Calculated properties

polar orthorhombic HfO2 (space group Pca2_1), substitutional Ti impurity at the Hf site (Ti(Hf)), charge -2, spin 1, about C1 symmetry, nucleus: Hf with 7 O at 2.06 to 2.22 Å, 3.45 Å from the atom with the most spin by DD-PBE0 on HSE06 geometries (remark: the electron may be partly the host's own) -> net spin within the atom's Voronoi cell 0.008 electrons